a shorted capacitor of wurtzite Al0.67Sc0.33N (0001) between Mo(110) electrodes, 10 cation planes thick, ordered alloy with zigzag chains of the rarer cation, bcc Mo strained to fit the film, abrupt single-domain model by PBEsol with a finer k-mesh on r2SCAN+rVV10 geometries (remark: the same calculation in HSE06 missed its lab check) -> EC − EF at the interface that the polarisation points away from 0.80 eV, n-type SBH (polarization into the interface) 1.16 eV, φBp at the interface where P points from the electrode into the film 2.04 eV, hole Schottky barrier height with polarization pointing toward the interface 1.68 eV
gas-phase dissociative electron attachment e⁻ + nBuOH → CH3CH2CH2CHOH + H⁻, parent molecule: 1-butanol by B2GP-PLYP-D3(BJ)//ωB97X-D3(BJ) (remark: not checked against measurements) -> thermochemical reaction threshold ΔE(0 K) 3.41 eV
bare monoclinic ZrO2(-111), O atom (in CHO2; bonded to C, and to Zr of the surface; one of 2 alike) of reacted HCOOH (split into CHO2 (on Zr) and H (on O)), coverage 0.75 per nm² by HSE06 ΔSCF on r2SCAN+rVV10 geometries (remark: not checked against measurements; other products may be lower) -> O 1s core-level shift (CLS) from the line of O bound to C in gas-phase HCOOH -1.44 eV
OH-terminated α-cristobalite SiO2(101) bearing 4.9 single Si–OH groups per square nanometer, C atom (bonded to 3 H and C; 1.6 Å above the adsorbate-free surface's top heavy atom; one of 2 alike) of intact adsorbed GaEt3, areal coverage of 0.61 per square nanometer by PBEsol ΔSCF on r2SCAN+rVV10 geometries (remark: its lab check passed, but had no case like this) -> EB(C 1s) (adsorbate-free surface E_vac = 0, calibrated to one experimental line) 289.37 eV
monoclinic (P21/c) HfO2 with Y on 12.5% of the cation sites and Nb on 12.5% of the cation sites, stress-free, one quasi-random Hf24Y4Nb4O64 cell by r2SCAN -> mean strain-clamped static permittivity, electronic plus ionic 19.6, lowest principal static κ at fixed strain 15.8, ε2^S (static, ε1^S ≤ ε2^S ≤ ε3^S, principal values) 20.3, greatest principal value of the static relative permittivity tensor at zero strain change 22.5
C5H6(ad) → C5H5(ad) + H(ad) on the (0001) facet of Ru by rev-vdW-DF2 (remark: not checked against measurements) -> ΔEr (each adsorbed species calculated separately) -0.69 eV
CO⁺ + MnH(CO)2 + 2e⁻ fragmentation channel of gas-phase MnH(CO)3 under electron impact by PBE0-D3(BJ)//ωB97X-D3(BJ) (remark: not checked against measurements; a ground state's spin is unsure) -> thermochemical reaction threshold ΔE(0 K) 15.05 eV
bilayer of α-In2Se3-type In2S3 (fourfold side down) midway between AbBcA BaAcB and AbBcA CbBaC stacking, sites labeled bottom to top, uppercase for anions and lowercase for cations by LDA (remark: not checked against measurements; rough, as the gap is nearly or fully closed; a layer's own planes slip at some shifts, so it may keep its form only by symmetry) -> energy relative to AbBcA BaAcB stacking 21.73 meV per unit cell, interlayer distance between facing atomic planes 2.956 Å, change in electrostatic potential from the bottom vacuum to the top vacuum -2708.4 mV
ferroelectric lithium metaniobate, interstitial H atom (H_{i}) by DD-RSH-CAM (remark: a lower state may be missing; not checked against measurements) -> (+/0) donor level above the valence band 5.13 eV, (+/0) donor level below the conduction band 1.16 eV
gas-phase reaction Hf(MeCp)2Me(OMe) + HF → Hf(MeCp)2F(OMe) + CH4 by PBE0-D3(BJ) (remark: not checked against measurements; the barrier from the reactants' complex may be much higher) -> ΔH‡ (298 K), one step, relative to separated reactants 4.4 kJ mol⁻¹, ΔS^‡ of the elementary step at 298 K and 1 bar, vs. separated reactants -158 J/(mol K)
amorphous mixed oxide of indium, gallium and zinc in the atomic proportions 4:1:1, O atom (neighbours Ga at 1.86 Å (which has 4 O), Zn at 2.12 Å (4 O), In at 2.16 Å (5 O), Zn at 2.18 Å (4 O); 2.54 Å from the defect) at an O vacancy (charge +2; the missing O was bonded to 1 In, 1 Ga and 2 Zn; nearest metals In at 2.3 Å, Zn at 2.4 Å, Zn at 2.5 Å, Ga at 3.1 Å and Zn at 3.2 Å) by LAK on r2SCAN geometries (remark: such values missed their lab check; a learned potential made the glass; includes a lasting rearrangement of the glass; the sign means little, as η is near 1) -> ¹⁷O quadrupole coupling constant (C_Q) -2.70 MHz, asymmetry ηQ of the quadrupole coupling tensor 0.93
solid Ti(C17H29)(C7H7) (C17H29 has SMILES CC(C)c1c[c-](C(C)C)c(C(C)C)c1C(C)C, C7H7 has SMILES C1=CC=C[CH-]C=C1), molecular solid, P21/c, 4 f.u. per primitive cell, assumed isostructural with the zirconium analogue by rev-vdW-DF2 -> mean distance between bonded titanium and carbon atoms 2.279 Å, shortest intermolecular H···H distance 2.05 Å, shortest intermolecular C···H distance 2.66 Å, shortest intermolecular C···C distance 3.54 Å
GeFCl2⁻ + H dissociation channel of isolated GeHFCl2⁻ by ωB97M-V//ωB97X-D3(BJ) (remark: not checked against measurements) -> dissociation energy (T = 0 K) 0.80 eV
the bcc Mo(110) / CrB-type HfAl(001) junction, listed from the bottom up, matched at 12:5 surface cells, strained by up to 2.6%, close-packed rows parallel by r2SCAN (remark: this method missed its lab check; an idealized interface; it has moments that may be an artifact) -> Mo/HfAl work of adhesion, Mo lower and HfAl upper 3.86 J/m²
AlN (space group P63mc), recoiling N atom, wurtzite structure, bonded to 4 Al, 192-atom cell at 0 K, kicked about 3° off the line of one of its bonds, away from that neighbour, 68° from pointing at a bonded neighbour, 106° from the c axis, on a line that passes 1.4 Å from the N atom 4.1 Å ahead by r2SCAN molecular dynamics (remark: not checked against measurements) -> displacement threshold energy Ed for creating a stable defect of any kind 21.6 eV, minimum recoil energy to create a vacancy–interstitial pair of either the recoiling atom or another atom 21.6 eV
PtAl (space group P213), free-standing 1.5 nm diameter [110] nanowire, 84 atoms per repeat, as Al42Pt42, 300 K, current along the wire, by projection on atomic spheres by r2SCAN (remark: magnetic here, unlike the bulk, perhaps spuriously; functionals differ widely on its moments; the k-mesh may miscount a channel) -> fraction of the ballistic conductance carried by undercoordinated atoms 64.0 %
4H-carborundum (space group P63mc, #186), S substitutional on C (S_{C}), h configuration on the C sublattice, M(q = +2) = 0 μ_B, M(q = +1) = 1 μ_B by r2SCAN (remark: this method missed its lab check) -> (2+/+) double donor level above the valence band 2.09 eV, (2+/+) double donor level below the conduction band 0.51 eV
amorphous mixed oxide of indium, gallium and zinc in the atomic proportions 1:4:1, O atom (bonded to 1 In and 2 Ga; 3.39 Å from the defect) at interstitial H (charge +1; as a hydroxyl; nearest metals In at 2.4 Å, Ga at 2.5 Å, Ga at 2.6 Å, Ga at 2.8 Å and Ga at 3.0 Å) by r2SCAN (remark: not checked against measurements; a learned potential made the glass; without the cell's charged background, about 0.2 eV higher per unit of positive charge; with the core hole its sign may differ) -> initial-state ΔBE(O 1s) vs. the O mean in the defect-free film 0.33 eV, initial-state oxygen 1s core-electron binding energy minus that of the same atom without the defect 0.05 eV
F⁺ fragment ion production via e⁻ + LuOF → LuO + F⁺ + 2e⁻ in the gas phase by ωB97M-V//ωB97X-D3(BJ) (remark: not checked against measurements) -> thermochemical reaction threshold ΔE(0 K) 23.22 eV
gaseous GaCl(OiPr), name: chloro(isopropoxo)gallium by ωB97M-V//ωB97X-D3(BJ) (remark: not checked against measurements; the ion is at best metastable) -> IP_ad 7.44 eV
carbon substituting for oxygen near the interface of amorphous SiO2 on amorphous InGaZnO4, model 2, 6.6 Å deep in a-InGaZnO4, measured from interface 1 by r2SCAN (remark: one site in one model; a metastable level in HSE06; the glass itself may hold the carrier; includes a wider rearrangement of the stack; an unsure charge correction; the same calculation in HSE06 missed its lab check) -> +3/+2 CTL referenced to the VBM of amorphous InGaZnO4 0.86 eV
Al adatom on Al-terminated D023 Al3Zr(112), unreconstructed surface, lowest-energy termination by r2SCAN + transition-state theory with r2SCAN vibrations (remark: this method missed its lab check on pure metals' adatoms; may include the magnetism of the slab's underside) -> log10 of the single-defect diffusivity in the [-110] direction in cm² s⁻¹ at 300 °C -4.9, log10 [δ_sD_s (cm³/s)] along [-110], 100 °C, stoichiometric compound -21.2, log10 [δ_sD_s (cm³/s)] along [-110], 300 °C, stoichiometric compound -17.1, log10 [δ_sD_s (cm³/s)] along [-110], 400 °C, stoichiometric compound -16.0
CH3CH2CH3* dissociation to CH3CH2CH2* + H* at the (111) surface of molybdenum by harmonic transition-state theory on RPBE//rev-vdW-DF2 -> log10 kb (s⁻¹ per site, unit coverages) at 300 °C 5.8, reactive sticking coefficient at 300 °C (log10) -10.4
amorphous In-Ga-O with In:Ga = 1:2, O atom (neighbours Ga at 1.85 Å (which has 4 O), In at 2.09 Å (6 O), In at 2.14 Å (5 O)), defect-free, melt-quenched sample 1 by r2SCAN ΔSCF (remark: not checked against measurements; a learned potential made the glass) -> ΔBE(O 1s) relative to the O mean in the defect-free film 0.02 eV
atomic F adsorbed on fluorinated monoclinic HfO2(-111), with 18.3 F per nm², coverage 0.76 per nm² by ωB97M-V//r2SCAN+rVV10 (remark: not checked against measurements; the surface is metastable, as it has a lower form; a bond of the surface opens) -> adsorption energy (negative if bound) -1.54 eV, Ead referenced to 0.5 F2 -0.72 eV
reaction Ta((CH3)3CN)(N(CH3)2)2* → Ta(N(CH3)2)2* + (CH3)3CN* on N-terminated ε-TaN(10-11) by optB88-vdW//rev-vdW-DF2 (remark: this method puts whole depositions too far uphill) -> ΔEr (each adsorbed species calculated separately) 0.09 eV
Sn-substituted Pca2₁ Hf0.5Zr0.5O2, 18.8% of cation sites, cell and ions relaxed to zero stress, single Hf13Zr13Sn6O64 SQS cell by r2SCAN+rVV10 -> effective CN of O 3.3, average bond length of O 2.129 Å
Si(100)-(2×1) passivated with one Cl per dimer atom (two per dimer), etch step (*Si)SiCl3 → *SiCl + SiCl2(g) (SiCl2 leaving; once the site has reacted with 2 Cl2), 1.18 nm^2 surface supercell by HSE06-D3(BJ)//r2SCAN+rVV10 (remark: r2SCAN+rVV10 missed its lab check on desorption; includes the strain of a crowded layer) -> ΔE_rxn (to separated products) 0.94 eV, energy change on desorption of the gaseous product 0.31 eV
a-InGaZnO4 (cooling rate 270 K/ps), H atom (of a hydroxyl; nearest O at 0.966 and 2.62 Å; its O has Zn at 2.05 Å (which has 4 O), In at 2.22 Å (5 O), In at 2.25 Å (6 O)) at interstitial H (charge +1; as a hydroxyl; nearest metals Zn at 2.5 Å, In at 2.8 Å, In at 2.8 Å, Ga at 3.0 Å and In at 3.1 Å) by HSE06 on r2SCAN geometries (remark: such values missed their lab check, which had only other elements; a learned potential made the glass) -> ²H quadrupole coupling constant C_Q 0.303 MHz, asymmetry ηQ of the quadrupole coupling tensor 0.02
(Al, F) co-substituted perovskite SrHfO3 (1 Al on Hf sites and 1 F on O sites per 8 formula units), stress-free P1 structure, lowest-energy arrangement identified by DD-PBE0 on r2SCAN+rVV10 geometries (remark: not checked against measurements) -> calculated band gap 6.2 eV
polar orthorhombic (Pca21) HfO2 with La on 12.5% of the cation sites, Ce on 6.25% of the cation sites and compensating vacancies on 3.12% of the O sites, stress-free, one quasi-random Hf26La4Ce2O62 cell, single domain, axis 1 the long one and 3 along the polarization as counted from fluorite by PBEsol (remark: not checked against measurements; the polar phase is strongly distorted) -> elastic constant C44 72 GPa, elastic constant C55 63 GPa, elastic constant C66 83 GPa
CCCCC* → CCC* + C2* on Si-terminated PtSi(011) (b < a < c) by rev-vdW-DF2 (remark: not checked against measurements; the surface itself rearranges) -> ΔEr (each adsorbed species calculated separately) 1.40 eV